First-principles data

| formula | space group | functional | net magnetic moment [μB/atom] |
|---|---|---|---|
| calcium scandium molybdenum oxide CaScMoO$_4$ | Imma | DFT-HSE06 | 0.00 |
| VMo3 | P4/mmm | DFT-r2SCAN | 0.00 |
| calcium manganese iodide CaMnI$_4$ | C2/m | r²SCAN+rVV10 | 0.00 |
| RbB$_3$O$_5$ | Cc | DFT-r2SCAN | 0.00 |